Simulation summary

| Crystal | Space group | Method | DOS within ~0.4 eV of E_F [states/eV per atom] |
|---|---|---|---|
| Zr2CoNiPd2Ge3 | Amm2 | HSE06 | 0.433 |